Calculated properties

We ran HSE06 on r²SCAN geometries on a Zn atom (bonded to 4 O; 3.69 Å from the defect) at an O vacancy holding one H (charge -1; as H on metal; the missing O was bonded to 2 In and 2 Zn; nearest metals Zn at 1.6 Å, In at 1.9 Å, Zn at 2.3 Å, In at 2.8 Å and Zn at 3.5 Å) in amorphous indium gallium zinc oxide with an atomic ratio of In:Ga:Zn = 1:1:2 (remark: such values missed their lab check; a learned potential made the glass; metals trap two of the electrons, and in HSE06 such forms are almost never as stable as charge +1) and found that its zinc-67 quadrupolar coupling C_Q is 15.4 MHz.
We ran LAK on r²SCAN geometries on a Zn atom (bonded to 4 O; 3.98 Å from the defect) at an O vacancy holding two H (charge 0; as two H on metals; the missing O was bonded to 2 Ga and 1 Zn; nearest metals Zn at 1.9 Å, Ga at 1.9 Å, Ga at 2.1 Å, Ga at 3.0 Å and Ga at 3.1 Å) in amorphous indium gallium zinc oxide with an atomic ratio of In:Ga:Zn = 1:1:4 (remark: such values missed their lab check; a learned potential made the glass; includes a lasting rearrangement of the glass; the sign means little, as η is near 1) and found that its zinc-67 quadrupolar coupling C_Q is -11.5 MHz.
When a Zn atom (bonded to 4 O; 3.77 Å from the defect) at interstitial H (charge -1; as H on metal; nearest metals Ga at 1.6 Å, In at 2.1 Å, Zn at 2.6 Å, Zn at 3.2 Å and Zn at 3.3 Å) in a-InGaZnO₄ obtained at a quenching rate of 3 K ps⁻¹ is calculated with LAK on r²SCAN geometries (remark: such values missed their lab check; a learned potential made the glass; usually not the lowest form at this charge; includes a lasting rearrangement of the glass), the zinc-67 quadrupolar coupling C_Q is 31.8 MHz.
We ran HSE06 on r²SCAN geometries on a Zn atom (bonded to 4 O; 3.93 Å from the defect) (the lower in coupling of 2 such) at an O vacancy holding one H (charge +1; as H on metal; the missing O was bonded to 1 In and 3 Zn; nearest metals Zn at 1.9 Å, Zn at 1.9 Å, Zn at 2.5 Å, In at 2.7 Å and In at 3.3 Å) in amorphous In-Zn oxide (In:Zn = 1:3) (remark: such values missed their lab check; a learned potential made the glass; the structure isn't a minimum in HSE06) and found that its zinc-67 quadrupolar coupling C_Q is -26.9 MHz.
We ran r2SCAN on a Zn atom (bonded to 5 O; 3.28 Å from the defect) at an O vacancy holding two H (charge 0; as two H on metals; the missing O was bonded to 1 In, 1 Ga and 1 Zn; nearest metals Ga at 2.2 Å, Zn at 2.2 Å, In at 2.3 Å, Zn at 3.3 Å and Zn at 3.5 Å) in amorphous indium gallium zinc oxide with an atomic ratio of In:Ga:Zn = 1:3:6 (remark: such values missed their lab check; a learned potential made the glass) and found that its zinc-67 quadrupolar coupling C_Q is 20.4 MHz and its quadrupolar asymmetry parameter ηQ is 0.35.
When a Zn atom (bonded to 4 O at 1.92 to 2.16 Å) in amorphous In-Ga-Zn oxide (In:Ga:Zn = 2:1:1) (defect-free, quenched sample 2) is calculated with r2SCAN (remark: such values missed their lab check; a learned potential made the glass; the sign means little, as η is near 1), the zinc-67 quadrupolar coupling C_Q is -26.2 MHz and the quadrupolar asymmetry parameter ηQ is 0.98.
We ran LAK on r²SCAN geometries on a Zn atom (bonded to 4 O; 2.45 Å from the defect) at interstitial H (charge +1; as a hydroxyl; nearest metals Zn at 2.4 Å, Zn at 2.6 Å, Zn at 2.6 Å, Zn at 2.6 Å and Zn at 2.7 Å) in amorphous GaZnO_x (Ga/Zn = 1/5) (remark: such values missed their lab check; a learned potential made the glass) and found that its zinc-67 quadrupolar coupling C_Q is -11.4 MHz.
We ran HSE06 on r²SCAN geometries on a Zn atom (bonded to 5 O; 3.91 Å from the defect) at an O vacancy holding one H (charge -1; as H on metal; the missing O was bonded to 2 Ga and 2 Zn; nearest metals Ga at 1.5 Å, Ga at 1.6 Å, Zn at 1.9 Å, Zn at 2.4 Å and Zn at 2.9 Å) in amorphous Ga-Zn oxide (Ga:Zn = 1:1) (remark: such values missed their lab check; a learned potential made the glass; metals trap two of the electrons, and in HSE06 such forms are almost never as stable as charge +1; the sign means little, as η is near 1) and found that its zinc-67 quadrupolar coupling C_Q is -14.4 MHz.
We ran r2SCAN on a Zn atom (bonded to 3 O; to 4 O without the defect; 2.63 Å from the defect) at an O vacancy holding one H (charge +1; as H on metal; the missing O was bonded to 2 In and 2 Zn; nearest metals Zn at 2.0 Å, In at 2.1 Å, In at 2.4 Å, Zn at 2.6 Å and Zn at 3.1 Å) in amorphous indium gallium zinc oxide with an atomic ratio of In:Ga:Zn = 3:1:1 (remark: such values missed their lab check; a learned potential made the glass) and found that its zinc-67 quadrupolar coupling C_Q is 52.3 MHz and its quadrupolar asymmetry parameter ηQ is 0.42.
When a Zn atom (bonded to 4 O; 3.77 Å from the defect) at an O vacancy (charge 0; the missing O was bonded to 1 Ga and 2 Zn; nearest metals Ga at 1.5 Å, Zn at 1.6 Å, Zn at 2.0 Å, Ga at 3.1 Å and Zn at 3.6 Å) in amorphous GaZnO_x (Ga/Zn = 1/2) is calculated with LAK on r²SCAN geometries (remark: such values missed their lab check; a learned potential made the glass), the zinc-67 quadrupolar coupling C_Q is 25.5 MHz.
We ran r²SCAN with semicore states on a Zn atom (bonded to 5 O at 1.95 to 2.12 Å) in amorphous indium gallium zinc oxide with an atomic ratio of In:Ga:Zn = 3:1:2 (defect-free, quenched sample 4) (remark: such values missed their lab check; a learned potential made the glass) and found that its zinc-67 quadrupolar coupling C_Q is -18.9 MHz.
When a Zn atom (bonded to 4 O; 3.43 Å from the defect) at an O vacancy holding two H (charge +2; as one H on metal and a hydroxyl; the missing O was bonded to 2 In and 1 Zn; nearest metals In at 1.9 Å, Zn at 2.3 Å, In at 2.6 Å, Ga at 2.9 Å and Ga at 3.3 Å) in amorphous indium gallium zinc oxide with an atomic ratio of In:Ga:Zn = 3:2:1 is calculated with LAK on r²SCAN geometries (remark: such values missed their lab check; a learned potential made the glass), the zinc-67 quadrupolar coupling C_Q is 29.9 MHz.
When a Zn atom (bonded to 3 O; to 4 O without the defect; 3.22 Å from the defect) at an O vacancy (charge 0; the missing O was bonded to 1 In, 1 Ga and 1 Zn; nearest metals Zn at 1.5 Å, Ga at 1.7 Å, In at 2.7 Å, Zn at 3.2 Å and Zn at 3.4 Å) in amorphous indium gallium zinc oxide with an atomic ratio of In:Ga:Zn = 5:1:6 is calculated with LAK on r²SCAN geometries (remark: such values missed their lab check; a learned potential made the glass; it may ionize in a larger cell), the zinc-67 quadrupolar coupling C_Q is 50.8 MHz.
When a Zn atom (bonded to 4 O; 3.48 Å from the defect) at an O vacancy holding two H (charge +2; as one H on metal and a hydroxyl; the missing O was bonded to 3 In and 1 Zn; nearest metals In at 2.0 Å, Zn at 2.1 Å, In at 2.3 Å, In at 2.7 Å and Ga at 3.1 Å) in amorphous In-Ga-Zn oxide (In:Ga:Zn = 4:2:3) is calculated with r2SCAN (remark: such values missed their lab check; a learned potential made the glass), the zinc-67 quadrupolar coupling C_Q is 24.6 MHz and the quadrupolar asymmetry parameter ηQ is 0.69.
We ran HSE06 on r²SCAN geometries on a Zn atom (bonded to 4 O; 2.68 Å from the defect) at interstitial H (charge +1; as a hydroxyl; nearest metals Zn at 2.5 Å, Zn at 2.5 Å, In at 2.7 Å, Zn at 2.7 Å and In at 3.0 Å) in amorphous In-Ga-Zn oxide (In:Ga:Zn = 2:1:3) (remark: such values missed their lab check; a learned potential made the glass) and found that its zinc-67 quadrupolar coupling C_Q is -13.8 MHz.
When a Zn atom (bonded to 4 O; 3.50 Å from the defect) at an O vacancy (charge +2; the missing O was bonded to 3 Ga; nearest metals Ga at 2.5 Å, Ga at 2.6 Å, Ga at 2.8 Å, Zn at 3.5 Å and Ga at 3.6 Å) in amorphous In-Ga-Zn oxide (In:Ga:Zn = 1:2:1) is calculated with HSE06 on r²SCAN geometries (remark: such values missed their lab check; a learned potential made the glass; includes a lasting rearrangement of the glass; the sign means little, as η is near 1), the zinc-67 quadrupolar coupling C_Q is -13.3 MHz.
When a Zn atom (bonded to 4 O; 3.46 Å from the defect) at an O vacancy holding two H (charge 0; as two H on metals; the missing O was bonded to 2 In and 2 Zn; nearest metals In at 2.1 Å, Zn at 2.2 Å, Zn at 2.3 Å, In at 2.3 Å and Zn at 3.3 Å) in amorphous InZnO_x (In/Zn = 2/1) is calculated with HSE06 on r²SCAN geometries (remark: such values missed their lab check; a learned potential made the glass), the zinc-67 quadrupolar coupling C_Q is 38.8 MHz.
When a Zn atom (neighbours O at 1.90, 1.91 and 1.99 Å; nearest metal Zn at 2.94 Å; 2.82 Å from the defect) at interstitial H (charge +1; as a hydroxyl; nearest metals Zn at 2.4 Å, Ga at 2.6 Å, Ga at 2.6 Å, Zn at 2.8 Å and Zn at 2.8 Å) in amorphous GaZnO_x (Ga/Zn = 5/1) is calculated with LAK on r²SCAN geometries (remark: such values missed their lab check; a learned potential made the glass), the zinc-67 quadrupolar coupling C_Q is 46.7 MHz and the quadrupolar asymmetry parameter ηQ is 0.08.
We ran HSE06 on r²SCAN geometries on a Zn atom (bonded to 4 O at 1.94 to 2.08 Å) in amorphous indium gallium zinc oxide with an atomic ratio of In:Ga:Zn = 1:4:1 (defect-free, quenched sample 2) (remark: such values missed their lab check; a learned potential made the glass) and found that its zinc-67 quadrupolar coupling C_Q is 18.3 MHz.
We ran HSE06 on r²SCAN geometries on a Zn atom (bonded to 4 O; 3.99 Å from the defect) (the higher in coupling of 2 such) at interstitial H (charge -1; as H on metal; nearest metals Zn at 1.6 Å, Zn at 1.7 Å, Zn at 2.7 Å, Zn at 2.7 Å and Zn at 2.8 Å) in amorphous In-Zn oxide (In:Zn = 1:5) (remark: such values missed their lab check; a learned potential made the glass; usually not the lowest form at this charge) and found that its zinc-67 quadrupolar coupling C_Q is 23.7 MHz.
When a Zn atom (bonded to 4 O; 3.13 Å from the defect) at an O vacancy (charge +2; the missing O was bonded to 2 In and 1 Zn; nearest metals In at 2.1 Å, Zn at 2.2 Å, In at 2.3 Å, Zn at 2.9 Å and In at 2.9 Å) in amorphous InZnO_x (In/Zn = 1/1) is calculated with LAK on r²SCAN geometries (remark: such values missed their lab check; a learned potential made the glass), the zinc-67 quadrupolar coupling C_Q is 18.4 MHz.
When a Zn atom (bonded to 4 O; to 5 O without the defect; 3.77 Å from the defect) at interstitial H (charge -1; as H on metal; nearest metals Ga at 1.6 Å, Ga at 2.4 Å, Zn at 2.5 Å, Zn at 3.0 Å and In at 3.5 Å) in amorphous indium gallium zinc oxide with an atomic ratio of In:Ga:Zn = 2:2:1 is calculated with HSE06 on r²SCAN geometries (remark: such values missed their lab check; a learned potential made the glass; usually not the lowest form at this charge; includes a lasting rearrangement of the glass), the zinc-67 quadrupolar coupling C_Q is 9.1 MHz.
We ran LAK on r²SCAN geometries on a Zn atom (bonded to 4 O at 1.94 to 2.02 Å) in amorphous indium gallium zinc oxide with an atomic ratio of In:Ga:Zn = 1:3:2 (defect-free, quenched sample 4) (remark: such values missed their lab check; a learned potential made the glass; the sign means little, as η is near 1) and found that its zinc-67 quadrupolar coupling C_Q is -14.3 MHz.
When a Zn atom (bonded to 4 O at 1.92 to 2.23 Å) in amorphous GaZnO_x (Ga/Zn = 2/1) (defect-free, quenched sample 1) is calculated with LAK on r²SCAN geometries (remark: such values missed their lab check; a learned potential made the glass), the zinc-67 quadrupolar coupling C_Q is 28.8 MHz.